Computed values

An O atom (bonded to 2 In and 2 Zn; 3.15 Å from the defect) at interstitial H (charge +1; as a hydroxyl; nearest metals Zn at 2.3 Å, In at 2.7 Å, Zn at 2.7 Å, Zn at 2.8 Å and In at 2.8 Å) in amorphous In-Zn-O with In:Zn = 1:3 was studied in DFT-r2SCAN (remark: such values missed their lab check; a learned potential made the glass), where its oxygen-17 quadrupolar coupling C_Q equals 3.56 MHz and its quadrupolar asymmetry equals 0.30.

Within LAK on r2SCAN geometries, a Ga atom (bonded to 5 O; 3.82 Å from the defect) at interstitial H (charge -1; as H on metal; nearest metals Ga at 1.7 Å, Zn at 1.8 Å, Ga at 2.9 Å, Zn at 2.9 Å and Ga at 3.2 Å) in InGaZnO4 in the amorphous phase (remark: such values missed their lab check; a learned potential made the glass; usually not the lowest form at this charge) is found to have a NQCC C_Q for Ga-71 of 26.8 MHz.

Within ωB97M-V/SMD//B3LYP-D4, the aqueous Si–O cleavage intermediate of Si(OH)3-OSi(OH)3 (cluster model for SiO2) with OH⁻ as the attacking species (no further explicit waters, etchant at 1 mol/L, associative path; at this point: adduct) is found to have a Si-O WBO (bond to leaving group) of 0.52, a partial charge on the central Si from IAO population analysis of 1.87 e and a leaving-oxygen IAO charge of -1.05 e.

CH3CH(a) → CH3C(a) + H(a) on CoSi2(110)-Co/Si was studied in r2SCAN+rVV10//rev-vdW-DF2 (remark: the same calculation in rev-vdW-DF2 missed its lab check; a much lower path may exist), where its activation energy from the adsorbed reactant equals 1.41 eV.

Within LAK on r2SCAN geometries, a Ga atom (bonded to 4 O; 3.67 Å from the defect) at an O vacancy (charge 0; the missing O was bonded to 1 In, 1 Ga and 1 Zn; nearest metals Zn at 1.7 Å, In at 1.8 Å, Ga at 2.4 Å, Zn at 2.9 Å and In at 3.2 Å) in amorphous mixed oxide of indium, gallium and zinc in the atomic proportions 2:1:2 (remark: such values missed their lab check; a learned potential made the glass) is found to have a NQCC C_Q for Ga-71 of 18.3 MHz.

Within r2SCAN+rVV10//rev-vdW-DF2, B-precovered Ir(111) (23.3 × 10¹⁴ B cm⁻²): H2* → 2 H* (1.03 nm² of surface per periodic cell) (remark: not checked against measurements; the search may have missed a lower arrangement of the layer) is found to have a reaction energy relative to isolated adsorbed species, without coadsorbate interactions of -1.35 eV.

gaseous Rh(NH2)3 (name: triamidorhodium) was studied in ωB97M-V//ωB97X-D3(BJ), where its ground-state spin multiplicity (2S + 1) equals 1.

Within rev-vdW-DF2, the C6H6 adlayer on the Mo/N-terminated β-Mo2N(001) surface (1.62 nm² of surface per periodic cell) is found to have a WF at 0.6 per nm² of 3.94 eV, an average net Bader charge on each adsorbate at 0.6 nm^-2 of -0.85 e, a WF at 1.2 per nm² of 3.83 eV, an average net Bader charge on each adsorbate at 1.2 nm^-2 of -0.87 e, a WF at 1.9 per nm² of 3.79 eV and an average net Bader charge on each adsorbate at 1.9 nm^-2 of -0.89 e.